Simulation summary

Ge–Ge bond scission by HF2⁻ in water for the germanium model cluster GeH2(GeH3)–GeH3, 2 extra explicit H2O, [etchant] = 1 M, direct route, no adduct by ωB97M-V/SMD//B3LYP-D4 (remark: this method missed its lab check) → G(reactant complex) − G(separated reactants) at 25 °C 28.7 kJ mol⁻¹, Gibbs energy of the transition state relative to the separated reactants (2 Ge-F bonds form, Ge-Ge breaks and H transfer, 25 °C) 145.7 kJ/mol, Gibbs energy ΔG of the post-reactive complex relative to the reactants at infinite separation (25 °C) 29.5 kJ mol⁻¹